V_O with 2 N substituting for 2 adjacent O, near the amorphous HfO2/amorphous SiO2 interface (z = 0.3 Å into amorphous HfO2, with z = 0 at interface 1) was studied in HISS (remark: one site in one model; a metastable level in HSE06; involves a charge at which two N have bonded as N2 or its anion; includes a wider rearrangement of the stack; its depth differs with its charge; the same calculation in HSE06 missed its lab check), where its transition level above valence band of amorphous HfO2 (+2/+1) equals 1.55 eV.